Computed values

HSE06 gives Pb2MgF6 [P-3m1] a calculated direct band gap of 6.23 eV, a theoretical density of 7.68 g/cm3 and a decomposition energy ΔE_d (compound minus competing phases) of 88 meV/atom.